First-principles data

With r2SCAN on HSE06 geometries, we obtain for In on Ge's site next to a vacancy of Ge in diamond-cubic Ge (Fd-3m) (at the measured lattice, charge -2, spin 1/2, about C2h symmetry, nucleus: Ge with 4 Ge at 2.44 to 2.46 Å, 2.46 Å from the atom with the most spin, mean of 4 alike) (remark: probably depends on the cell's size; sensitive to the k-mesh; rough, as it's sensitive to the k-mesh; the isotropic part lacks core polarization) an isotropic ⁷³Ge hyperfine constant of -2.66 MHz and an anisotropic ⁷³Ge hyperfine coupling constant b (A∥ = a + 2b) of -1.39 MHz.